First-principles data

compound	symmetry	case	functional	remark	result
Pb7S5Se2	#2	-	r2SCAN meta-GGA	-	lattice constant a 4.267 Å; lattice constant b 9.544 Å; lattice constant c 10.45 Å
MgFe4Sn6	#121	-	DFT (PBEsol)	-	lowest optical phonon at the zone centre (negative if imaginary) -119.4 cm⁻¹
Mg2BeRh5B2	P4/mbm	-	DFT (PBEsol)	-	lattice constant a 9.113 Å; lattice constant c 2.852 Å
Y2SbTe	#123	point defect Bi(Sb), 1 out of 8	BEEF-vdW	doubtful	density of states within about 0.4 eV of the Fermi level 0.397 states/eV per atom
karrooite (MgTi2O5)	-	point defect Co(Ti), 1 out of 12	r2SCAN+rVV10	-	net spin moment of the cell 5 μB; largest spin moment on one atom 3.156 μB
Hf4CuZn3(110) surface	#123	d_slab = 4.6 Å	r2SCAN meta-GGA	-	surface energy 1.91 J/m2
BaAg2BiAs	#129	-	DFT (PBEsol)	-	bulk modulus 61 GPa
NbGa5Se9	#1	near pair	HSE06 hybrid DFT	-	shortest distance between the two Nb atoms 2.618 Å
Cu6ZnGa	#187	point defect Au(Cu) (site 1 of 2), 1 out of 18	HSE06 hybrid DFT	-	substitution energy -0.13 eV
stannite Cu2HgSiTe4	#121	-	HSE06 hybrid DFT	-	computed widest gap near the Fermi level 0.904 eV; computed gap between filled and empty levels 0.904 eV
AlVO4	#13	point defect Ge(Al), 1 out of 4	PBEsol+U	-	net spin moment of the cell 1 μB; largest spin moment on one atom 0.996 μB
ordered Sr0.5Ca2.5Mg2(110) surface	#123	d_slab = 8.4 Å	r2SCAN meta-GGA	-	mean distance to the nearest neighbour 3.433 Å; distance between the film's outermost nuclei 6.111 Å; shortest distance between two atoms 3.308 Å
Ta4GeSi	P4/mcc	(101) surface, 5.9 Å film	r2SCAN+SOC	doubtful: it includes the strain energy of another functional's geometry	surface energy 2.58 J/m2
CsKMgPb	#11	-	B1WC	-	computed widest gap near the Fermi level 0.666 eV; computed gap between filled and empty levels 0.666 eV
Cu4PdO8	F-43m	-	MACE-MPA-0 (machine-learned potential)	-	volume 11.5 Å³/atom
Hf2Sn2PtSe10	-	point defect As(Se) (site 3 of 10) in a sheet, doped with 10% arsenic	vdW-DF-C09	-	work function 5.74 eV
Ba2Sr2IrS6	R32	-	MACE-MPA-0 (machine-learned potential)	-	formation energy -1.54 eV/atom
ordered AgTe0.5S0.5(100) surface	#36	d_slab = 6.7 Å	r2SCAN+rVV10	-	ionization energy 4.94 eV
Cu2InAlSe4(100) surface	#121	d_slab = 14.2 Å	HSE12	-	ionization energy 5.33 eV
Hf2GaN	#160	point defect V(Ga)⁰, relative to the pure elements, supercell of 28 atoms	DFT (PBEsol)	-	formation energy 3.15 eV
LiBaGaP2	C2/m	(100) surface, 16.2 Å film	r2SCAN+D3(BJ)-ATM	doubtful: it includes the strain energy of another functional's geometry	surface energy 1.09 J/m2
ordered Zn0.625Cd0.375S	#8	-	BLYP	-	hole mass (harmonic mean over directions) 0.439 m_e
Sc4CS3	#65	-	DFT (PBEsol)	-	formation energy -1.75 eV/atom
ordered PbS0.75Te0.25	#38	point defect V(Pb)⁰ (site 1 of 3), periodic cell with 32 atoms	AM05	-	computed widest gap near the Fermi level 0.609 eV; computed gap between filled and empty levels 0.000 eV